Computed values

model native oxide of W: a-WO<sub>3</sub>, 4.1 OH nm⁻², reaction O-H* + Ru(tmm)(CO)3 → O-Ru(CO)3(tmm·H)* (Ru(tmm)(CO)3 = tricarbonyl(trimethylenemethane)ruthenium) at a full inhibitor layer of trimethoxy(propyl)silane (bound by Si(nPr)(OMe)3 + H* → SiC5H13O2* + CH4O; 2.0 per nm²), A = 1.46 nm², P = 10 Pa by transition-state theory on HSE06-D3(BJ)//r²SCAN+rVV10 (remark: not checked against measurements; a structure isn't fully relaxed; an upper limit; from a constrained structure, not a true saddle; one patch of a glass that a learned potential made; other bonds change too; the final products' energy is unknown; the true top may be higher; with estimated vibrations) -> log10 of the net turnover frequency in s⁻¹ at 150 °C, neglecting competing reactions -9.4, log10 of the net turnover frequency in s⁻¹ at 250 °C, neglecting competing reactions -7.8, log10 of the net turnover frequency in s⁻¹ at 350 °C, neglecting competing reactions -6.6
amorphous SiO<sub>2</sub> surface bearing 4.1 OH groups per nm², reaction [C4H7O2]* + Hf(NMe2)4 → NMe2* + [C4H7O2]Hf(NMe2)3 (Hf(NMe2)4 = tetrakis(dimethylamido)hafnium) at a full inhibitor layer of butanoic acid (bound by nPrCOOH + OH* → C4H7O2* + H2O; 3.4 per nm²), A = 1.45 nm², P = 10 Pa by transition-state theory on ωB97M-V//r²SCAN+rVV10 (remark: not checked against measurements; an unconfirmed saddle; one patch of a glass that a learned potential made; the separated products may be too high; the slab has a lower form; with estimated vibrations) -> log10 of the net turnover frequency in s⁻¹ at 150 °C, neglecting competing reactions -11.1, log10 of the net turnover frequency in s⁻¹ at 250 °C, neglecting competing reactions -10.0, log10 of the net turnover frequency in s⁻¹ at 350 °C, neglecting competing reactions -9.2
amorphous HfO<sub>2</sub> surface bearing 6.7 OH groups per nm², reaction O-H* + HfCl4 → O-HfCl3* + HCl at a full inhibitor layer of trimethoxy(phenyl)silane (bound by SiPh(OMe)3 + H* → SiC8H11O2* + CH4O; 2.5 per nm²), A = 1.19 nm², P = 10 Pa by transition-state theory on ωB97M-V//r²SCAN+rVV10 (remark: not checked against measurements; an unconfirmed saddle; one patch of a glass that a learned potential made; other bonds change too; with estimated vibrations) -> log10 of the net turnover frequency in s⁻¹ at 150 °C, neglecting competing reactions -4.7, log10 of the net turnover frequency in s⁻¹ at 250 °C, neglecting competing reactions -4.1, log10 of the net turnover frequency in s⁻¹ at 350 °C, neglecting competing reactions -3.7
amorphous Al2O3 with 7.2 OH per nm², reaction O-[C3H9Si]* + MoCp2H2 → O-MoH(C5H5)2* + [C3H9Si]H (MoCp2H2 = bis(cyclopentadienyl)dihydridomolybdenum) at a full inhibitor layer of (dimethylamino)trimethylsilane (bound by SiMe3(NMe2) + H* → SiC3H9* + C2H7N; 2.7 per nm²), 1.11 nm² cell, gas at 10 Pa by transition-state theory on ωB97M-V//r²SCAN+rVV10 (remark: not checked against measurements; from a constrained structure, not a true saddle; one patch of a glass that a learned potential made; the slab has a lower form; with estimated vibrations) -> log10 of the net turnover frequency in s⁻¹ at 150 °C, neglecting competing reactions -33.1, log10 of the net turnover frequency in s⁻¹ at 250 °C, neglecting competing reactions -26.9, log10 of the net turnover frequency in s⁻¹ at 350 °C, neglecting competing reactions -22.7
amorphous TiO<sub>2</sub> surface bearing 4.1 OH groups per nm², reaction O-H* + Ru(tmm)(CO)3 → O-Ru(CO)3(tmm·H)* (Ru(tmm)(CO)3 = tricarbonyl(trimethylenemethane)ruthenium) at a full inhibitor layer of acetylacetone (enol) (bound by Hacac + OH* → C5H7O2* + H2O; 2.0 per nm²), less one molecule per cell,, A = 1.46 nm², P = 10 Pa by transition-state theory on ωB97M-V//r²SCAN+rVV10 (remark: not checked against measurements; one patch of a glass that a learned potential made; the product can fall back, so it assumes a further step that takes 1 s; with estimated vibrations) -> log10 of the net turnover frequency in s⁻¹ at 150 °C, neglecting competing reactions -7.2, log10 of the net turnover frequency in s⁻¹ at 250 °C, neglecting competing reactions -8.5, log10 of the net turnover frequency in s⁻¹ at 350 °C, neglecting competing reactions -9.3
clean (110) facet of W, reaction Ru(tmm)(CO)3 → Ru(tmm)(CO)2* + CO* (Ru(tmm)(CO)3 = tricarbonyl(trimethylenemethane)ruthenium) at a full inhibitor layer of pyridine (bound by pyridine → C5H4N* + ½ H2; 4.7 per nm²), A = 1.48 nm², P = 10 Pa by transition-state theory on r²SCAN+rVV10 (remark: not checked against measurements; a higher saddle may lie on the way; an unconfirmed saddle; the inhibitors move aside, over an unknown barrier; with estimated vibrations) -> log10 of the net turnover frequency in s⁻¹ at 150 °C, neglecting competing reactions -27.8, log10 of the net turnover frequency in s⁻¹ at 250 °C, neglecting competing reactions -23.1, log10 of the net turnover frequency in s⁻¹ at 350 °C, neglecting competing reactions -19.9
a-Si<sub>3</sub>N<sub>4</sub> slab terminated by NH<sub>2</sub> (4.3 nm⁻²) and NH (4.3 nm⁻²), reaction EtSH → SEt* + H* (by S-H scission, opening one of the surface's Si-N bonds; EtSH = ethanethiol), A = 1.16 nm², P = 10 Pa by transition-state theory on r²SCAN+rVV10 (remark: this method missed its lab check on sticking probabilities; its edge-sharing tetrahedra may be unusually reactive; one patch of a glass that a learned potential made; the product can fall back, so it assumes a further step that takes 1 s; the slab has a lower form; with estimated vibrations) -> log10 of the net turnover frequency in s⁻¹ at 150 °C, neglecting competing reactions -8.4, log10 of the net turnover frequency in s⁻¹ at 250 °C, neglecting competing reactions -9.4, log10 of the net turnover frequency in s⁻¹ at 350 °C, neglecting competing reactions -10.1, log10 of the net turnover frequency in s⁻¹ at 450 °C, neglecting competing reactions -10.6
clean (0001) facet of Ru, reaction Et2S → C4H9S* + H* (by C-H scission; Et2S = diethyl sulfide), A = 1.01 nm², P = 10 Pa by transition-state theory on r²SCAN+rVV10 (remark: this method missed its lab check on sticking probabilities; assumes that the H is carried off) -> log10 of the net turnover frequency in s⁻¹ at 150 °C, neglecting competing reactions 4.4, log10 of the net turnover frequency in s⁻¹ at 250 °C, neglecting competing reactions 4.4, log10 of the net turnover frequency in s⁻¹ at 350 °C, neglecting competing reactions 4.3, log10 of the net turnover frequency in s⁻¹ at 450 °C, neglecting competing reactions 4.3
amorphous MoO3 with 4.1 OH per nm² (a model of molybdenum's native oxide), reaction aniline → NHPh* + H* (by N-H scission), 1.46 nm² cell, gas at 10 Pa by transition-state theory on r²SCAN+rVV10 (remark: this method missed its lab check on sticking probabilities; a spin crossing wasn't calculated; an electron probably moves on adsorption; its electronic state is in doubt; one patch of a glass that a learned potential made; the adsorbed molecule is an ion; the path was followed in a higher electronic state; the product can fall back, so it assumes a further step that takes 1 s; with estimated vibrations) -> log10 of the net turnover frequency in s⁻¹ at 150 °C, neglecting competing reactions -8.9, log10 of the net turnover frequency in s⁻¹ at 250 °C, neglecting competing reactions -9.6, log10 of the net turnover frequency in s⁻¹ at 350 °C, neglecting competing reactions -10.3, log10 of the net turnover frequency in s⁻¹ at 450 °C, neglecting competing reactions -10.8
clean (111) facet of Ir, reaction Ru(tmm)(CO)3 → C7H5O3Ru* + H* (by C-H scission; Ru(tmm)(CO)3 = tricarbonyl(trimethylenemethane)ruthenium), A = 1.02 nm², P = 10 Pa by transition-state theory on rev-vdW-DF2//r²SCAN+rVV10 (remark: this method missed its lab check on sticking probabilities; assumes that the H is carried off; the adsorbed molecule has a nearly broken bond; with estimated vibrations) -> log10 of the net turnover frequency in s⁻¹ at 150 °C, neglecting competing reactions 4.2, log10 of the net turnover frequency in s⁻¹ at 250 °C, neglecting competing reactions 4.2, log10 of the net turnover frequency in s⁻¹ at 350 °C, neglecting competing reactions 4.1, log10 of the net turnover frequency in s⁻¹ at 450 °C, neglecting competing reactions 4.1
clean (0001) facet of Co, reaction BuSH → SBu* + H* (by S-H scission; BuSH = butanethiol), A = 0.84 nm², P = 10 Pa by transition-state theory on r²SCAN+rVV10 (remark: this method missed its lab check on sticking probabilities) -> log10 of the net turnover frequency in s⁻¹ at 150 °C, neglecting competing reactions 4.4, log10 of the net turnover frequency in s⁻¹ at 250 °C, neglecting competing reactions 4.4, log10 of the net turnover frequency in s⁻¹ at 350 °C, neglecting competing reactions 4.3, log10 of the net turnover frequency in s⁻¹ at 450 °C, neglecting competing reactions 4.3
bare TiN(100), reaction SiMe2(nBu)(NMe2) → C8H20NSi* + H* (by C-H scission, on the surface's metal atoms; SiMe2(nBu)(NMe2) = butyl(dimethylamino)dimethylsilane), 1.16 nm² cell, gas at 10 Pa by transition-state theory on rev-vdW-DF2//r²SCAN+rVV10 (remark: this method missed its lab check on sticking probabilities; assumes that the H is carried off; crowded by its periodic images) -> log10 of the net turnover frequency in s⁻¹ at 150 °C, neglecting competing reactions -6.5, log10 of the net turnover frequency in s⁻¹ at 250 °C, neglecting competing reactions -6.0, log10 of the net turnover frequency in s⁻¹ at 350 °C, neglecting competing reactions -5.7, log10 of the net turnover frequency in s⁻¹ at 450 °C, neglecting competing reactions -5.4
clean (111) facet of Cu, reaction C4H9S* → C4H8 + SH* at a full inhibitor layer of butanethiol (bound by BuSH → C4H9S* + ½ H2; 6.1 per nm²), lateral cell area: 1.48 nm² by transition-state theory on r²SCAN+rVV10 (remark: this method missed its lab check on layers' densities and losses; a higher saddle may lie on the way; its electronic state is in doubt; with estimated vibrations) -> log10 of the net turnover frequency in s⁻¹ at 150 °C, neglecting competing reactions -10.6, log10 of the net turnover frequency in s⁻¹ at 250 °C, neglecting competing reactions -6.1, log10 of the net turnover frequency in s⁻¹ at 350 °C, neglecting competing reactions -3.0, log10 of the net turnover frequency in s⁻¹ at 450 °C, neglecting competing reactions -0.8
Si<sub>0.5</sub>Ge<sub>0.5</sub>(100)-(2×1) with the dangling bond of each dimer atom saturated by one Cl, reaction Cl* + Ge2H6 → H* + GeH2(GeH3)Cl, A = 1.22 nm², P = 10 Pa by transition-state theory on r²SCAN+rVV10 (remark: this method missed its lab check on sticking probabilities; a lower path may exist; a lower, reacted state exists; one random arrangement of the alloy) -> log10 of the net turnover frequency in s⁻¹ at 150 °C, neglecting competing reactions -14.3, log10 of the net turnover frequency in s⁻¹ at 250 °C, neglecting competing reactions -11.5, log10 of the net turnover frequency in s⁻¹ at 350 °C, neglecting competing reactions -9.6, log10 of the net turnover frequency in s⁻¹ at 450 °C, neglecting competing reactions -8.2
Cu2O(100) with 5.6 bridging OH per nm² (a model of copper's native oxide), reaction O-H* + AlMe3 → O-AlMe2* + CH4 (AlMe3 = trimethylaluminium), 1.43 nm² cell, gas at 10 Pa by transition-state theory on rev-vdW-DF2//r²SCAN+rVV10 (remark: this method missed its lab check on sticking probabilities) -> log10 of the net turnover frequency in s⁻¹ at 150 °C, neglecting competing reactions 4.5, log10 of the net turnover frequency in s⁻¹ at 250 °C, neglecting competing reactions 4.4, log10 of the net turnover frequency in s⁻¹ at 350 °C, neglecting competing reactions 4.3, log10 of the net turnover frequency in s⁻¹ at 450 °C, neglecting competing reactions 3.9
clean (110) facet of Mo, reaction Ru(PhEt)(Et-chd) → C16H21Ru* + H* (by C-H scission; Ru(PhEt)(Et-chd) = (1-ethyl-1,4-cyclohexadiene)(ethylbenzene)ruthenium), A = 1.12 nm², P = 10 Pa by transition-state theory on rev-vdW-DF2//r²SCAN+rVV10 (remark: this method missed its lab check on sticking probabilities; assumes that the H is carried off; crowded by its periodic images; the adsorbed molecule has a nearly broken bond) -> log10 of the net turnover frequency in s⁻¹ at 150 °C, neglecting competing reactions 4.2, log10 of the net turnover frequency in s⁻¹ at 250 °C, neglecting competing reactions 4.1, log10 of the net turnover frequency in s⁻¹ at 350 °C, neglecting competing reactions 4.1, log10 of the net turnover frequency in s⁻¹ at 450 °C, neglecting competing reactions 4.0
bare NiSi(010) surface, indexed in Pnma with b as the shortest axis, reaction RuO4 → RuO3* + O*, A = 1.13 nm², P = 10 Pa by transition-state theory on rev-vdW-DF2//r²SCAN+rVV10 (remark: this method missed its lab check on sticking probabilities; a higher saddle may lie on the way; a structure isn't fully relaxed; its electronic state is in doubt; other bonds change too; the adsorbed molecule has a nearly broken bond; the slab has a lower form) -> log10 of the net turnover frequency in s⁻¹ at 150 °C, neglecting competing reactions 4.3, log10 of the net turnover frequency in s⁻¹ at 250 °C, neglecting competing reactions 4.3, log10 of the net turnover frequency in s⁻¹ at 350 °C, neglecting competing reactions 4.2, log10 of the net turnover frequency in s⁻¹ at 450 °C, neglecting competing reactions 4.2
H-passivated Si(100)-2×1 with each dimer atom bonded to one H, reaction Si-H* + TiBr4 → Si-Br* + TiHBr3, A = 1.18 nm², P = 10 Pa by transition-state theory on optB88-vdW//r²SCAN+rVV10 (remark: r2SCAN+rVV10 missed its lab check on sticking probabilities) -> log10 of the net turnover frequency in s⁻¹ at 150 °C, neglecting competing reactions -7.8, log10 of the net turnover frequency in s⁻¹ at 250 °C, neglecting competing reactions -6.5, log10 of the net turnover frequency in s⁻¹ at 350 °C, neglecting competing reactions -5.5, log10 of the net turnover frequency in s⁻¹ at 450 °C, neglecting competing reactions -4.8
amorphous Ta<sub>2</sub>O<sub>5</sub> surface bearing 4.7 OH groups per nm², reaction O-H* + Hf(NMe2)4 → O-Hf(NMe2)3* + HNMe2 (Hf(NMe2)4 = tetrakis(dimethylamido)hafnium) at a full inhibitor layer of (dimethylamino)trimethylsilane (bound by SiMe3(NMe2) + H* → SiC3H9* + C2H7N; 3.9 per nm²), less one molecule per cell,, A = 1.27 nm², P = 10 Pa by transition-state theory on rev-vdW-DF2//r²SCAN+rVV10 (remark: not checked against measurements; an unconfirmed saddle; one patch of a glass that a learned potential made; the slab has a lower form; with estimated vibrations) -> log10 of the net turnover frequency in s⁻¹ at 150 °C, neglecting competing reactions -4.7, log10 of the net turnover frequency in s⁻¹ at 250 °C, neglecting competing reactions -4.9, log10 of the net turnover frequency in s⁻¹ at 350 °C, neglecting competing reactions -5.0